Calculations on a Cr-on-Ti substitution (Cr_{Ti}) in tetragonal strontium titanium oxide (net spin 1 μB at charge +1 and 2 μB at charge 0) with HSE06 hybrid DFT (remark: depends on the cell's size; may include a distortion of the host itself; such energies were too low in their lab check) yield a vertical PL energy, conduction band electron captured by the defect at q = +1 of 1.20 eV and a vertical photoionisation energy for hole release from charge state +1 of 2.15 eV. Calculations on the second intermediate in the aqueous cleavage of the Si-Si bond of SiH3-SiH3 (a cluster model of silicon) by F⁻ (2 further explicit waters, etchant at 1 mol/L, associative path; at this point: with the bond broken and a new group on the center) with B3LYP-D4/C-PCM yield a Si–Si(leaving group) distance of 3.866 Å, a silicon–fluorine distance in the new bond of 1.637 Å and a bond angle between the newly attached and departing groups of 79 °. With r2SCAN meta-GGA, we obtain for antimony interstitial in amorphous SiBCN with 8% hydrogen (charge +3, Fermi level at mid-gap, mean over cells' lowest sites) (remark: not checked against measurements; the glass is a bond-switching model; the guest binds to a flaw of the glass in some cells; the glass settled further in some cells) a dissolution energy relative to bulk Sb of 3.37 eV and a solution energy (atomic Sb reference) of 0.83 eV. Calculations on a Pb-on-Ti substitution (Pb_{Ti}) in tetragonal barium titanium oxide in P4mm, no. 99 with r²SCAN with HSE06 band edges (remark: the perfect host is probably unstable at 0 K) yield a highest stable charge q of 0.00 e and a lowest stable charge state of -2 e. With r2SCAN meta-GGA, we obtain for an O atom (bonded to 1 In and 2 Ga; 3.67 Å from the defect) at interstitial H (charge +1; as a hydroxyl; nearest metals Ga at 2.5 Å, In at 2.7 Å, In at 2.8 Å, Ga at 3.1 Å and In at 3.1 Å) in amorphous In-Ga mixed oxide with a molar In-to-Ga ratio of 2:1 (remark: such values missed their lab check; a learned potential made the glass; includes a lasting rearrangement of the glass) an oxygen-17 quadrupolar coupling C_Q of -4.65 MHz and an asymmetry ηQ of the quadrupole coupling tensor of 0.63. With PBE0-D3(BJ)//ωB97X-D3(BJ), we obtain for the gas-phase ligand exchange WH3Cl2 + SiH4 → WH4Cl + SiH3Cl (remark: not checked against measurements; the saddle lies below the separated products; strong spin-orbit coupling is left out) an activation enthalpy at 298 K relative to the separated reactants on the doublet surface of 63.7 kJ/mol. Calculations on RuO2 in P42/mnm (rutile-type structure, in shear on (010) along [001], other stresses relaxed) with DFT (PBEsol) yield a shear component of the Cauchy stress at an imposed shear strain of 21% of 23.5 GPa, a shear component of the Cauchy stress at an imposed shear strain of 24.5% of 26.7 GPa and a shear component of the Cauchy stress at an imposed shear strain of 25.5% of 27.6 GPa. With rev-vdW-DF2, we obtain for CHCHCCHCH on Al/Cu-terminated η2-CuAl(001) (axis setting b < c < a) a shortest interfacial C–Al bond, adsorbate C to surface Al of 2.00 Å, a shortest interfacial C–Cu bond, adsorbate C to surface Cu of 2.11 Å, a longest C-H bond length in the adsorbate of 1.11 Å and a length of the longest C-C bond within the adsorbed species of 1.44 Å. Calculations on the etch step (*N)SiF3 + HF(g) + H2O(g) → *NH + H2O(g) + SiF4(g) (HF breaking the last Si-N back bond, with H2O as the proton's relay; once the site has reacted with 2 HF; the site also has a dative bond to *NH2) on amorphous Si3N4 with 4.3 NH2 and 4.3 NH per nm² (at the Si that starts bonded to F at 1.61, F at 1.61, F at 1.63, N at 1.72 and N at 2.15 Å, whose 1.72 Å bond breaks, 1.16 nm² cell) with r²SCAN+rVV10 (remark: this method missed its lab check on barriers; a higher saddle may lie on the way; its edge-sharing tetrahedra may be unusually reactive; one patch of a glass that a learned potential made; one site of one small amorphous model; the surface is metastable, as it has a lower form) yield a reaction barrier measured from the adsorbed initial state of 1.54 eV. Calculations on a Ge–Hf defect pair (Ge_{Zr}–Hf_{Zr}) in monoclinic zirconium oxide in P2_1/c, no. 14 (charge +1, spin 1/2, about C1 symmetry, nucleus: O with 1 Ge at 1.89 Å and 2 Zr at 2.14 to 2.28 Å, 2.63 Å from the atom with the most spin) with r²SCAN on HSE06 geometries (remark: in a test radical the isotropic part was over 25% off the all-electron value) yield a ¹⁷O Fermi contact term of -4.95 MHz and an A_dip(¹⁷O) (A∥ = A_iso + 2A_dip) of -7.85 MHz. With HSE06 hybrid DFT, we obtain for a Ce-on-Al substitution (Ce_{Al}) in rhombohedral perovskite lanthanum aluminum oxide (remark: not checked against measurements) a ZPL for capture of a valence-band hole (initial charge state 0) of 4.17 eV, a relaxation energy E_rel (hole capture, initial charge 0) of 1.07 eV, a ⟨ħω⟩ (h⁺ capture, initial q = 0) of 90 meV, a lower bound on the Huang–Rhys factor S for hole capture in charge state 0 of 11.9, a classical barrier for nonradiative hole capture in charge state 0 of 2.26 eV and a luminescence peak if a centre of charge 0 captures a hole radiatively of 3.11 eV. With r²SCAN with a full core hole, we obtain for an O atom (of a hydroxyl; neighbours Zn at 2.02 Å (which has 4 O), In at 2.19 Å (6 O), In at 2.25 Å (6 O); H at 1.017 Å; 1.02 Å from the defect) at interstitial H (charge +1; as a hydroxyl; nearest metals Ga at 2.5 Å, In at 2.6 Å, Zn at 2.7 Å, In at 2.8 Å and Ga at 2.8 Å) in amorphous InGaZnO_x (In/Ga/Zn molar ratio 2/3/1) (1 eV broadening, energy scale calibrated to ZnO's measured peak) (remark: such values missed their lab check; a learned potential made the glass) an O K-edge absorption threshold (taken at a cross-section of 0.25 Mb) of 533.20 eV, an O K-edge XAS centroid (528–548 eV) of 539.79 eV, a 1st peak energy in O K-XANES (of 2 peaks) of 534.5 eV and an energy of the 2nd of 2 maxima in the oxygen K-edge X-ray absorption spectrum of 539.1 eV. With HSE06 hybrid DFT, we obtain for interstitial O near the interface of amorphous SiO2 on amorphous InGaZnO4 (model 2) (4.0 Å into the amorphous InGaZnO4 from interface 2, bonded to 2 In + 1 Zn at charge +2, bonded to 2 In + 1 Zn at charge -2) (remark: one site in one model; the glass itself may hold the carrier; the defect moves or rebonds away from this site; this method missed its lab check) a +2/+1 trap level above the valence band edge of amorphous InGaZnO4 of 0.43 eV, a conduction band minimum of amorphous InGaZnO4 minus the (+2/+1) charge transition level of 2.19 eV, a +2/+1 trap level above the valence band edge of amorphous SiO2 of 1.16 eV and a conduction band minimum of amorphous SiO2 minus the (+2/+1) charge transition level of 6.31 eV. Calculations on Ca on Hf's site in monoclinic HfO2 in P21/c (charge -1, spin 1/2, about C1 symmetry, nucleus: Hf with 7 O at 2.04 to 2.22 Å, 2.2 Å from the atom with the most spin) with r²SCAN on HSE06 geometries (remark: this charge is never the stable one; the isotropic part lacks core polarization) yield an A_iso(¹⁷⁷Hf) of -15.6 MHz and an axial part (A∥ − A_iso)/2 of the ¹⁷⁷Hf hyperfine tensor of -0.63 MHz. Calculations on an O vacancy with one H 2.3 Å away (charge 0; as H on metal; the missing O was bonded to 1 In and 3 Zn; the metals nearest to the vacant site are Zn at 1.7 Å, Zn at 1.8 Å, Zn at 1.8 Å, In at 2.3 Å and Ga at 3.6 Å) in amorphous InGaZnO_x (In/Ga/Zn molar ratio 1/1/4) with r2SCAN meta-GGA (remark: not checked against measurements; a learned potential made the glass; it may ionize in a larger cell; this form is never the stable one in HSE06) yield an overall ESR hyperfine broadening from In, Ga and H nuclei (standard deviation σ) of 14.7 mT, an rms width of the whole ESR spectrum from In, Ga and H hyperfine coupling with the dominant nucleus omitted of 8.2 mT and a participation ratio P of the spin distribution (~160-atom cell, whole cell = 1) of 0.076. With r2SCAN meta-GGA, we obtain for Cr solute at the Σ13 (510)/[001] symmetrical tilt grain boundary of bcc Mo (substituting for Mo 3.5 Å from the boundary plane, one solute atom per 0.76 nm²) (remark: this method missed its lab check) a segregation energy ΔE_seg from a bulk Mo substitutional site (negative if bound) of 0.04 eV. With r2SCAN meta-GGA, we obtain for a Ga atom (with a share of the trapped electrons; neighbours O at 1.87, 1.87 and 1.92 Å; nearest metal Ga at 2.33 Å; 2.49 Å from the defect) at interstitial H (charge -1; as a hydroxyl; nearest metals Ga at 2.5 Å, Ga at 2.5 Å, Ga at 2.8 Å, Ga at 2.9 Å and Ga at 3.1 Å) in amorphous Ga2O3 (remark: such values missed their lab check; a learned potential made the glass; metals trap two of the electrons) a nuclear quadrupole coupling constant C_Q of ⁷¹Ga of -24.0 MHz and an asymmetry ηQ of the quadrupole coupling tensor of 0.38. With HSE06 hybrid DFT, we obtain for Re on Ta's site in Ta3N5 in Cmcm (on the 8f site with 6 N neighbours at a mean 2.09 Å) (remark: spin-orbit coupling matters here, and is left out; less sure for a partly filled d or f shell) a (2+/+) double donor level above the valence band of 1.35 eV, a (2+/+) double donor level below the conduction band of 0.92 eV, a (+/0) donor level above the valence band of 1.69 eV, a (+/0) donor level below the conduction band of 0.58 eV, a (0/-) acceptor level above the valence band of 2.02 eV and a (0/-) acceptor level below the conduction band of 0.26 eV. With r2SCAN meta-GGA, we obtain for the Ni interstitial (Ni_{i}) in α-aluminium oxide in R-3c, no. 167 (net spin 1 μB at charge +1 and 0 μB at charge 0) (remark: such energies were too low in their lab check) a vertical electron photoionization energy of the defect in charge state 0 of 4.37 eV, a vertical PL energy, valence band hole captured by the defect at q = 0 of 2.78 eV and a vertical photoionisation energy for hole release from charge state +1 of 7.11 eV. Calculations on an intermediate of the gas-phase ligand exchange Sc(N(CH3)2)3 + AlCl3 → Sc(N(CH3)2)2Cl + Al(N(CH3)2)Cl2 (singlet, with both the old and the new bonds) with r²SCAN-D4//ωB97X-D3(BJ) (remark: not checked against measurements) yield a ΔH(298 K) relative to separated reactants of -268.5 kJ/mol. Calculations on the removal of one surface atom as CCl2(g) on initially bare diamond(100), with symmetric dimers (2×1), after adsorbing 2.0 Cl per nm² (1.01 nm² cell) with RPBE//r²SCAN+rVV10 (remark: not checked against measurements; an upper bound; its electronic state is in doubt; r2SCAN+rVV10's magnetism here may be an artefact) yield an energy of removal at the most favourable site found, using surface ligands where any are needed of 7.83 eV. With r2SCAN meta-GGA, we obtain for an O atom (bonded to 1 In and 2 Ga; 2.56 Å from the defect) at interstitial H (charge -1; as a hydroxyl; nearest metals Zn at 2.5 Å, Zn at 2.6 Å, In at 2.8 Å, Ga at 3.0 Å and In at 3.2 Å) in amorphous InGaZnO_x (In/Ga/Zn molar ratio 2/1/3) (remark: such values missed their lab check; a learned potential made the glass; it may ionize in a larger cell; metals trap two of the electrons, and in HSE06 such forms are almost never as stable as charge +1; includes a lasting rearrangement of the glass) an oxygen-17 quadrupolar coupling C_Q of 4.92 MHz and an asymmetry ηQ of the quadrupole coupling tensor of 0.47. With r2SCAN meta-GGA, we obtain for interstitial H at the P core of the 30° Shockley partial in indium monophosphide (InP) in F-43m, no. 216 (Burgers vector 1/6⟨112⟩, line along ⟨110⟩, glide plane (111), core structure: glide set, with its core atoms paired along the line, one defect per 16.7 Å of line) (remark: this method missed its lab check in Si; includes the potential of a charged line, which depends on the cell) a binding energy to the dislocation (positive = attractive) at a Fermi level 0.49 eV above the VBM of 0.86 eV and a binding energy to the dislocation (positive = attractive) at a Fermi level 0.99 eV above the VBM of 1.86 eV. With r²SCAN+rVV10, we obtain for the etch step (*Br)(*O)2ZnBr → the surface without it + ZnBr2(g) (ZnBr2 leaving; once the site has reacted with 2 HBr) on pristine amorphous InGaZnO4 (at the Zn that starts bonded to O at 1.92, O at 2.03, Br at 2.33 and Br at 2.63 Å, whose 1.92 Å bond breaks, whose 2.03 Å bond breaks, 1.16 nm² cell) (remark: it's only for a move to another site; one patch of a glass that a learned potential made; other bonds change too; the saddle covers only part of the step; the saddle may be that of another motion) a zero point correction to the reaction barrier of -0.01 eV. Calculations on a Si–Si defect pair (Si_{Hf}–Si_{Hf}) in ordered Hf0.5Zr0.5O2 in Pc, no. 7 (polar orthorhombic phase, Hf and Zr in alternate (001) planes, charge +1, spin 1/2, about C1 symmetry, nucleus: Zr with 7 O at 2.05 to 2.66 Å, 2.66 Å from the atom with the most spin) with DD-PBE0 on HSE06 geometries (remark: a lower, rearranged state exists) yield a ⁹¹Zr quadrupole coupling constant CQ of -58.3 MHz and a net unpaired spin inside the atomic Voronoi polyhedron of -0.003 electrons. With ωB97M-V/C-PCM//B3LYP-D4, we obtain for the H2O2-induced oxidation in water of the In–As linkage in an In(OH)2(H2O)–AsH2 cluster representing InAs (no further explicit waters, etchant at 1 mol/L, multistep oxidation) (remark: this method missed its lab check; the change with temperature is unreliable; B3LYP-D4 and ωB97M-V disagree, so the saddle may be misplaced; probably too high, as this functional overestimates saddles with a long O-O bond; the metal has fewer neighbors than in many solids, so may react far more easily than its film; the metal may hold too few waters; ωB97M-V's barriers on metals are below measured ones) a log10 of the reaction rate per bond in 1/s from the Eyring equation at 80 °C with 1 M etchant of -7.9. With r²SCAN + harmonic transition-state theory, we obtain for an O vacancy near the SiO2/GaN interface, polar faces of GaN (6.1 Å into the amorphous SiO2 from interface 1, the Ga face, (0001), of GaN against SiO2, total charge 0, reaction: Si-Si + HF → Si-F + H-Si) (remark: one path at one site in one model; may include a change elsewhere in the stack; only H's modes are counted; no tunnelling; not checked against measurements) a factor by which the forward reaction is faster with hydrogen than with deuterium at 125 °C of 4.3, a factor by which the forward reaction is faster with hydrogen than with deuterium at 400 °C of 2.5, a hydrogen/deuterium rate ratio of the back reaction at 125 °C of 2.7 and a hydrogen/deuterium rate ratio of the back reaction at 400 °C of 1.9. Calculations on the conversion of surface-bound HCOOH to surface-bound CHOH and one O adatom on Rh(211) with acac preadsorbed at an areal density of 1.7 nm⁻² (1.78 nm² cell, acac: acetylacetonate) with rev-vdW-DF2 (remark: this method missed its lab check on clean surfaces' barriers) yield an activation energy (Ea) relative to the adsorbed reactant state of 0.94 eV and a reverse Ea relative to isolated adsorbed products of 1.18 eV. With HSE06 hybrid DFT, we obtain for a Mn–Zn defect pair (Mn_{Ga}–Zn_{Ga}) in hexagonal gallium mononitride (charge +1, spin 1, about Cs symmetry, nucleus: Ga with 4 N at 1.93 to 2.02 Å, 3.2 Å from the atom with the most spin, mean of 2 alike) (remark: the isotropic part lacks core polarization) a gallium-69 contact hyperfine constant of 26.2 MHz and a Ga-69 dipolar hyperfine constant A_dip (A∥ = A_iso + 2A_dip) of 1.84 MHz. Calculations on amorphous indium gallium tin oxide (In:Ga:Sn = 4:1:1 in atomic ratio) with interstitial hydrogen (155-atom sample no. 1, Fermi level at the conduction band minimum, against ½H2) with HSE06 hybrid DFT (remark: a learned potential made the glass; the activation energy is too high, to judge by measurements on In-Ga-Zn oxides) yield a formation energy of the most stable site plus percolation barrier for migration, charge +1 of -0.11 eV. With DD-PBE0 on HSE06 geometries, we obtain for a Mg–Mg defect pair (Mg_{B}–Mg_{B}) in c-boron nitride (charge 0, spin 1, about C2v symmetry, nucleus: B with 4 N at 1.50 to 1.63 Å, 3.44 Å from the atom with the most spin, mean of 2 alike) (remark: probably depends on the cell's size) an isotropic ¹¹B hyperfine coupling constant of -5.59 MHz, a ¹¹B anisotropic hyperfine constant b (A∥ = a + 2b) of 0.43 MHz, a ¹¹B nuclear quadrupole coupling eQV_zz/h of -0.69 MHz and a net unpaired spin inside the atomic Voronoi polyhedron of -0.001 electrons. Calculations on a Tc-on-Ti substitution (Tc_{Ti}) in rutile (titanium(IV) oxide) (charge +1, spin 1, about C2 symmetry, nucleus: Tc with 6 O at 1.85 to 2.04 Å, part of the defect and with the most spin) with HSE06 hybrid DFT (remark: not checked against measurements) yield a quadrupole coupling constant CQ of ⁹⁹Tc of 30.7 MHz and an asymmetry of the EFG tensor of 0.65.